MgZn3Ga (P21/m) | r2SCAN | average volume per atom 16.7 Å³/atom
Rb₃Dy₃US₈ (R3̄m) | r2SCAN+rVV10 | average volume per atom 28.6 Å³/atom
TiRuRhAl (F4̄3m) | r2SCAN | average volume per atom 13.8 Å³/atom
C7H6F2 (P21/c) | r2SCAN+rVV10 | average volume per atom 9.4 Å³/atom